{"formula": "TiCd", "sg": "P4/nmm", "case": "(001) facet", "xc": "DFT (r2SCAN)", "E_vac − E_F [eV]": 4.04}
{"formula": "LaNiIn4", "sg": "Cmcm", "case": "(112) surface, no spin", "xc": "DFT (r2SCAN)", "E_vac − E_F [eV]": 3.95}
{"formula": "Ge2Te3", "sg": "P-3m1", "case": "(0001) surface", "xc": "r²SCAN+rVV10", "E_vac − E_F [eV]": 4.94}
{"formula": "GeSiTe₃", "sg": "P-31m", "case": "(0001) facet", "xc": "r²SCAN+D4", "E_vac − E_F [eV]": 5.08}
{"formula": "Sc3AuO", "sg": "Imma", "case": "(100) surface", "xc": "r²SCAN+rVV10", "E_vac − E_F [eV]": 2.87}
{"formula": "YSc2Te", "sg": "Cmcm", "case": "(021) surface", "xc": "r²SCAN+rVV10", "E_vac − E_F [eV]": 3.34}
{"formula": "RhPdSn", "sg": "Pnma", "case": "(201) surface", "xc": "DFT (r2SCAN)", "E_vac − E_F [eV]": 4.60}
{"formula": "La₃HfSb₅", "sg": "P6₃/mcm", "case": "(21-30) facet", "xc": "DFT (r2SCAN)", "E_vac − E_F [eV]": 3.41}
{"formula": "Tb₂RhAl₃", "sg": "P6₃/mmc", "case": "(11-20) facet", "xc": "DFT (r2SCAN)", "E_vac − E_F [eV]": 3.59}
{"formula": "Ti₂NbSn", "sg": "Fm-3m", "case": "(110) facet", "xc": "DFT (PBEsol)", "E_vac − E_F [eV]": 4.34}
{"formula": "Bi₅Ti₂O₁₂", "sg": "C2/m", "case": "(10-1) facet", "xc": "DFT (r2SCAN)", "E_vac − E_F [eV]": 5.08}
{"formula": "Sc₃Sb₂Se", "sg": "C2/m", "case": "(131) facet", "xc": "r²SCAN+rVV10", "E_vac − E_F [eV]": 3.74}
{"formula": "La3IrSn", "sg": "Pnma", "case": "(101) surface", "xc": "DFT (r2SCAN)", "E_vac − E_F [eV]": 2.47}
{"formula": "Zr5In2C3", "sg": "R-3m", "case": "(01-18) surface", "xc": "DFT (r2SCAN)", "E_vac − E_F [eV]": 3.24}
{"formula": "Zr₂TaTe₆", "sg": "C2/m", "case": "(20-1) facet", "xc": "DFT (r2SCAN)", "E_vac − E_F [eV]": 4.77}
{"formula": "Hf₄ON", "sg": "P2₁/c", "case": "(100) facet", "xc": "DFT (r2SCAN)", "E_vac − E_F [eV]": 3.83}